With DFT (r2SCAN), we obtain for diffusion of the pair of substitutional Cl and a vacancy on N sites along the (10-12) twin boundary in WC-type TaN (remark: not checked against measurements; not relaxed in its magnetic state) a migration barrier along the easiest direction, referenced to bulk of -0.92 eV and a migration barrier in the easiest direction minus the bulk's, plus the segregation energy of -5.48 eV.
With DFT (r2SCAN), we obtain for diffusion of the pair of substitutional Si and a vacancy on Ni sites along the coincidence interface of NiAl(110) with Si-terminated 3C-SiC(111) (10:14 lattice match, 10.9° rotation, strains of 1.4% and -0.6% in SiC) (remark: this method missed its lab check; an idealized interface; a path might leave an antisite behind; the defect's lowest form includes an antisite, and might come apart) a migration barrier along the easiest direction, referenced to bulk of 0.67 eV and a migration barrier in the easiest direction minus the bulk's, plus the segregation energy of -0.47 eV.
Calculations on diffusion of the Al self-interstitial along the coincidence interface of RuAl(110) with N-terminated TiN(111) (13:21 lattice match, 11.3° rotation, strains of 1.7% and -1.2% in TiN) with DFT-PBEsol (remark: the same calculation in r2SCAN missed its lab check; an idealized interface; the defect's lowest form includes an antisite, and might come apart; a path might leave an antisite behind) yield a migration barrier along the easiest direction, referenced to bulk of 1.44 eV and a migration barrier in the easiest direction minus the bulk's, plus the segregation energy of -1.61 eV.
Calculations on the O vacancy diffusing along the (100) twin boundary of m-ZrO2 (charge state 0) with DD-PBE0 (remark: the same calculation in r2SCAN missed its lab check; a carrier is delocalized, so it depends on the cell's size; not relaxed in its magnetic state) yield a migration barrier along the easiest direction, referenced to bulk of -0.15 eV and a migration barrier in the easiest direction minus the bulk's, plus the segregation energy of -0.12 eV.
Calculations on interstitial diffusion of F along the (101) twin boundary of the C54 phase of TiSi2 (lattice parameters labelled so that a < b < c) with DFT-PBEsol (remark: not checked against measurements; some host atoms leave their sites in the lowest form) yield a migration barrier along the easiest direction, referenced to bulk of 0.47 eV and a migration barrier in the easiest direction minus the bulk's, plus the segregation energy of 0.22 eV.
Calculations on diffusion of the pair of substitutional P and a vacancy on Ni sites along the (110) twin boundary in MnP-type NiSi with DFT (r2SCAN) (remark: not checked against measurements; a path might leave an antisite behind; the defect's lowest form includes an antisite, and might come apart) yield a migration barrier along the easiest direction, referenced to bulk of -0.26 eV and a migration barrier in the easiest direction minus the bulk's, plus the segregation energy of -1.13 eV.
Calculations on diffusion of the interstitial H along the Σ5 (310)[001] symmetric tilt grain boundary in rock-salt TiN with DFT (r2SCAN) (remark: not checked against measurements) yield a migration barrier along the easiest direction, referenced to bulk of 0.91 eV.
Calculations on diffusion of the Ni self-interstitial along the coincidence interface of Si-terminated NiSi2(111) with N-terminated TiN(111) (7:12 lattice match, 10.9° rotation, strains of -2.8% and -2.8% in TiN) with DFT (r2SCAN) (remark: this method missed its lab check; an idealized interface; a path might leave an antisite behind) yield a migration barrier along the easiest direction, referenced to bulk of -0.40 eV and a migration barrier in the easiest direction minus the bulk's, plus the segregation energy of -1.95 eV.
With DFT (r2SCAN), we obtain for diffusion of the pair of substitutional S and a vacancy on Al sites along the Σ5 (310)[001] symmetric tilt grain boundary in CsCl-type RuAl (remark: not checked against measurements; the defect's lowest form includes an antisite, and might come apart; not relaxed in its magnetic state; a lower path may exist) a migration barrier along the easiest direction, referenced to bulk of -1.67 eV and a migration barrier in the easiest direction minus the bulk's, plus the segregation energy of -3.81 eV.